Computed values

formula  symmetry  theory  remark  maximum on-site magnetic moment [Bohr magnetons]  net magnetization [T]  absolute DOS spin polarization at E$_{F}$ [%]  energy of the lowest non-ferromagnetic order relative to the ferromagnetic state [meV per magnetic atom]
Ni$_{3}$O$_{2}$(BO$_{3}$)  P2/m, monoclinic  r²SCAN  the magnetic order is undecided  1.67  0.14  89  -14